Calculated properties

S-substituted 2H-WSe2 (P63/mmc, 2.08% of Se replaced, N_S = 6.7×10²⁰ cm⁻³), bulk layered compound, periodic impurities in the neutral charge state, lattice vectors from r2SCAN+rVV10 before doping, SOC off by LAK on r2SCAN+rVV10 geometries (remark: not checked against measurements) → energy of the conduction valley at 0.25 of the way from K to H relative to the band edge in the undoped host 0.262 eV, change on doping in the energy of the conduction valley at 0.25 of the way from K to H relative to the band edge -0.018 eV, depth of the K valence valley below the VBM, undoped host 0.222 eV, change upon doping in how far the K valence valley lies below the VBM 0.013 eV
Mo((CH3)3CN)2(N(CH3)2)2* dissociating to Mo((CH3)3CN)(N(CH3)2)2* + (CH3)3CN* on Mo(321) with θ(B) = 16.2 nm⁻², supercell area of 1.67 nm² by harmonic transition-state theory on optB88-vdW//rev-vdW-DF2 (remark: the same calculation in rev-vdW-DF2 missed its lab check on clean surfaces' barriers; the barrier may be far too high, as the path may not begin at the reactant's lowest pose; the surface itself rearranges; only an estimate, as no saddle converged; may be too fast, as any rise to the separated fragments isn't counted) → base-10 logarithm of the reactive sticking coefficient at 300 °C 0.0